First-principles data

Be1 Hg2 Se2 Te1 (Cmc2_1)
functional: optPBE-vdW
volume: 27.8 Å^3/atom

Ba2ZnGe (Fm-3m)
functional: GGA-PBEsol
ΔE_f: -0.35 eV/atom

Ga5 P4 Sb1 (Imm2), (100)-plane biaxial strain: -0.5%
functional: HSE
lattice parameter along the a axis: 3.964 angstrom
cell parameter along the b axis: 19.70 angstrom
c-axis length: 5.563 angstrom
crystallographic density D_x: 4.543 g/cm^3
mean NN distance: 2.382 angstrom
shortest Sb–neighbor distance in the first coordination shell: 2.562 angstrom

SrTaN2 (R-3m)
functional: LDA
average DOS within approximately ±0.2 eV of the Fermi level: 0.358 states/eV per atom
mean carrier speed at the Fermi energy: 5.589 10⁵ m/s

Br1 Cs2 I5 Mn1 (I4mm)
functional: HSE
net magnetization: 0.33 μB per atom

Cu2 Ge1 Si1 Zr1 (Cmcm)
functional: HSE
isotropic aggregate V_P: 5.487 km s⁻¹
transverse wave speed c_T in a polycrystalline solid: 2.817 km s⁻¹
elastic-constant Debye temperature T_D: 381.6 K

Al2 Se4 Zn1 (I-42m), (110)-plane biaxial strain: -2%
functional: PET-MAD-S 1.6+D3(BJ) (machine-learned potential)
strain energy: 6.732 meV atom⁻¹
average of the two in-plane principal stresses (tension taken as positive): -2.403 GPa

F5 In1 Sr1 (P-1)
functional: GGA-PBEsol
remark: doubtful
hole effective mass (harmonic mean over directions): 1.428 m0